r²SCAN gives the O interstitial solute at the 64° (8 -9 1 12)/(3 2 -5 -18) asymmetric GB in hcp-Ru (159 sites prescreened with a machine-learned potential, this one at rank 82 from the most stable, 0.8 solute atoms per square nanometre) (remark: not checked against measurements) an E_seg relative to the most stable site in bulk Ru (negative if bound) of -1.10 eV.